PbInO2 (space group R-3m, rhombohedral) by r²SCAN (remark: with most of the surface rearranged) => elongation of the equilibrium shape 1, flatness of the equilibrium shape 1.35, share of the equilibrium shape on its main form of face 79 %, mean surface energy of the equilibrium shape 0.497 J/m², formation energy of a 5 nm particle -1.317 eV per atom, sphericity of the equilibrium shape 0.84
Sc3Pt2In3 (space group P-62m, hexagonal) by r²SCAN+rVV10 => elongation of the equilibrium shape 1, flatness of the equilibrium shape 1.05, share of the equilibrium shape on its main form of face 51 %, mean surface energy of the equilibrium shape 1.493 J/m², formation energy of a 5 nm particle -0.723 eV per atom, sphericity of the equilibrium shape 0.95
Fe2Pd5 (space group C2/c, monoclinic) by r²SCAN => elongation of the equilibrium shape 1.01, flatness of the equilibrium shape 1.04, share of the equilibrium shape on its main form of face 18 %, mean surface energy of the equilibrium shape 1.662 J/m², formation energy of a 5 nm particle 0.060 eV per atom, sphericity of the equilibrium shape 0.95
InTaSe2 (space group P-6m2) by r²SCAN+rVV10 (remark: with most of the surface rearranged) => elongation of the equilibrium shape 1, flatness of the equilibrium shape 1.91, mean surface energy of the equilibrium shape 0.61 J/m², formation energy of a 5 nm particle -0.623 eV per atom
LiCuIn2Te4 (space group I-4, tetragonal) by r²SCAN+rVV10 => elongation of the equilibrium shape 1.15, flatness of the equilibrium shape 1, share of the equilibrium shape on its main form of face 47 %, mean surface energy of the equilibrium shape 0.47 J/m², formation energy of a 5 nm particle -0.415 eV per atom, sphericity of the equilibrium shape 0.93
SrUO3 (space group Pnma, orthorhombic) by r²SCAN => elongation of the equilibrium shape 1.001, flatness of the equilibrium shape 1, mean surface energy of the equilibrium shape 0.78 J/m², formation energy of a 5 nm particle -3.314 eV per atom
triclinic CaGe2O5 by r²SCAN+rVV10 => elongation of the equilibrium shape 1.16, flatness of the equilibrium shape 1.55, share of the equilibrium shape on its main form of face 29 %, mean surface energy of the equilibrium shape 1.25 J/m², formation energy of a 5 nm particle -2.232 eV per atom, sphericity of the equilibrium shape 0.887
Zr5GeSb3 (space group P6_3/mcm, hexagonal) by r²SCAN => elongation of the equilibrium shape 1, flatness of the equilibrium shape 1, share of the equilibrium shape on its main form of face 48 %, mean surface energy of the equilibrium shape 1.22 J/m², formation energy of a 5 nm particle -0.685 eV per atom, sphericity of the equilibrium shape 0.93
alpha-Sr2VO4 by r²SCAN => elongation of the equilibrium shape 1, flatness of the equilibrium shape 1.27, mean surface energy of the equilibrium shape 0.943 J/m², formation energy of a 5 nm particle -2.942 eV per atom, sphericity of the equilibrium shape 0.91
CaTl2 (space group P6_3/mmc, hexagonal) by r²SCAN+rVV10 => elongation of the equilibrium shape 1, flatness of the equilibrium shape 1.092, mean surface energy of the equilibrium shape 0.70 J/m², formation energy of a 5 nm particle -0.225 eV per atom, sphericity of the equilibrium shape 0.96
Er3Ni6Si2 (space group Im-3m, cubic) by r²SCAN => elongation of the equilibrium shape 1, flatness of the equilibrium shape 1, mean surface energy of the equilibrium shape 1.80 J/m², formation energy of a 5 nm particle -0.487 eV per atom, sphericity of the equilibrium shape 0.95
Hf3GeO8 (space group I-42m, tetragonal) by r²SCAN => elongation of the equilibrium shape 1, flatness of the equilibrium shape 1.14, mean surface energy of the equilibrium shape 1.56 J/m², formation energy of a 5 nm particle -3.169 eV per atom, sphericity of the equilibrium shape 0.947
ZrPt8 (space group I4/mmm) by r²SCAN => elongation of the equilibrium shape 1.09, flatness of the equilibrium shape 1, share of the equilibrium shape on its main form of face 53.8 %, mean surface energy of the equilibrium shape 1.89 J/m², formation energy of a 5 nm particle -0.307 eV per atom, sphericity of the equilibrium shape 0.94
Sr2CeNb2N6 (space group I4/mmm, tetragonal) by r²SCAN => elongation of the equilibrium shape 1, flatness of the equilibrium shape 1.64, share of the equilibrium shape on its main form of face 38 %, mean surface energy of the equilibrium shape 1.07 J/m², formation energy of a 5 nm particle -1.319 eV per atom, sphericity of the equilibrium shape 0.88
NaMgBO3 (space group C2/c) by r²SCAN => elongation of the equilibrium shape 1.1, flatness of the equilibrium shape 1.505, share of the equilibrium shape on its main form of face 25 %, mean surface energy of the equilibrium shape 1.05 J/m², formation energy of a 5 nm particle -2.534 eV per atom, sphericity of the equilibrium shape 0.92
sodium scandium diphosphate (space group P2_1/c, monoclinic) by r²SCAN+rVV10 => elongation of the equilibrium shape 1.17, flatness of the equilibrium shape 1.078, share of the equilibrium shape on its main form of face 53 %, mean surface energy of the equilibrium shape 0.84 J/m², formation energy of a 5 nm particle -2.781 eV per atom, sphericity of the equilibrium shape 0.85
Ba3Zr2O7 (space group I4/mmm) by r²SCAN+rVV10 => elongation of the equilibrium shape 1, flatness of the equilibrium shape 1.532, share of the equilibrium shape on its main form of face 43 %, mean surface energy of the equilibrium shape 1.05 J/m², formation energy of a 5 nm particle -3.398 eV per atom, sphericity of the equilibrium shape 0.87
ordered In0.5Al0.5Bi (space group I-42d, tetragonal) by r²SCAN+rVV10 => elongation of the equilibrium shape 1, flatness of the equilibrium shape 1.006, mean surface energy of the equilibrium shape 0.52 J/m², formation energy of a 5 nm particle 0.135 eV per atom, sphericity of the equilibrium shape 0.95
Mn3Ni5 (space group Cmmm, orthorhombic) by r²SCAN => elongation of the equilibrium shape 1, flatness of the equilibrium shape 1.03, mean surface energy of the equilibrium shape 2.283 J/m², formation energy of a 5 nm particle -0.013 eV per atom, sphericity of the equilibrium shape 0.95
β-iron disilicide by r²SCAN => elongation of the equilibrium shape 1.03, flatness of the equilibrium shape 1.04, share of the equilibrium shape on its main form of face 35 %, mean surface energy of the equilibrium shape 2.047 J/m², formation energy of a 5 nm particle -0.079 eV per atom, sphericity of the equilibrium shape 0.91
GaZr4N3 (space group P6_3/mmc, hexagonal) by r²SCAN => elongation of the equilibrium shape 1.3, flatness of the equilibrium shape 1, share of the equilibrium shape on its main form of face 38 %, mean surface energy of the equilibrium shape 1.917 J/m², formation energy of a 5 nm particle -1.396 eV per atom, sphericity of the equilibrium shape 0.93
Cu3O2(BO3) (space group P21/c) by r²SCAN => elongation of the equilibrium shape 1.09, formation energy of a 5 nm particle -1.138 eV per atom
La4Sb2O (space group I4/mmm, tetragonal) by r²SCAN+rVV10 => elongation of the equilibrium shape 1, flatness of the equilibrium shape 1.24, mean surface energy of the equilibrium shape 0.81 J/m², formation energy of a 5 nm particle -1.555 eV per atom, sphericity of the equilibrium shape 0.92, share of the equilibrium shape on {001} 29.7 %
RuIr3O8 (space group Immm, orthorhombic) by r²SCAN => elongation of the equilibrium shape 1.03, flatness of the equilibrium shape 1.02, share of the equilibrium shape on its main form of face 49 %, mean surface energy of the equilibrium shape 1.804 J/m², formation energy of a 5 nm particle -0.860 eV per atom, sphericity of the equilibrium shape 0.91
Y5Al3 (space group P6_3/mcm, hexagonal) by r²SCAN+rVV10 => elongation of the equilibrium shape 1, flatness of the equilibrium shape 1.13, share of the equilibrium shape on its main form of face 21 %, mean surface energy of the equilibrium shape 1.206 J/m², formation energy of a 5 nm particle -0.080 eV per atom, sphericity of the equilibrium shape 0.98
ordered In0.5Ga0.5O (space group R-3m, rhombohedral) by r²SCAN => elongation of the equilibrium shape 1, flatness of the equilibrium shape 1.88, share of the equilibrium shape on its main form of face 33 %, mean surface energy of the equilibrium shape 0.84 J/m², formation energy of a 5 nm particle -1.551 eV per atom, sphericity of the equilibrium shape 0.865
TiOsGe (space group Ima2, orthorhombic) by r²SCAN => elongation of the equilibrium shape 1.01, flatness of the equilibrium shape 1.11, share of the equilibrium shape on its main form of face 38.3 %, mean surface energy of the equilibrium shape 2.00 J/m², formation energy of a 5 nm particle -0.338 eV per atom, sphericity of the equilibrium shape 0.94
Ba3Ga3N5 (space group C2/c) by r²SCAN+rVV10 => elongation of the equilibrium shape 1.32, flatness of the equilibrium shape 1.17, share of the equilibrium shape on its main form of face 32 %, mean surface energy of the equilibrium shape 0.96 J/m², formation energy of a 5 nm particle -0.627 eV per atom, sphericity of the equilibrium shape 0.89
MnCu8 (space group I4/mmm, tetragonal) by r²SCAN => elongation of the equilibrium shape 1, flatness of the equilibrium shape 1.014, mean surface energy of the equilibrium shape 1.60 J/m², formation energy of a 5 nm particle 0.152 eV per atom, sphericity of the equilibrium shape 0.94
B3 beryllium sulfide by r²SCAN+rVV10 => elongation of the equilibrium shape 1, flatness of the equilibrium shape 1, share of the equilibrium shape on its main form of face 100 %, mean surface energy of the equilibrium shape 0.871 J/m², formation energy of a 5 nm particle -1.134 eV per atom, sphericity of the equilibrium shape 0.90
Ba3Pt2O7 (space group Cc, monoclinic) by r²SCAN+rVV10 => elongation of the equilibrium shape 1.24, flatness of the equilibrium shape 1.175, share of the equilibrium shape on its main form of face 41 %, mean surface energy of the equilibrium shape 0.94 J/m², formation energy of a 5 nm particle -1.780 eV per atom, sphericity of the equilibrium shape 0.92
Mn3In2Cl8 (space group C2/m, monoclinic) by r²SCAN+U+rVV10 => elongation of the equilibrium shape 1.106, flatness of the equilibrium shape 2.02, share of the equilibrium shape on its main form of face 44 %, mean surface energy of the equilibrium shape 0.18 J/m², formation energy of a 5 nm particle -1.352 eV per atom, sphericity of the equilibrium shape 0.85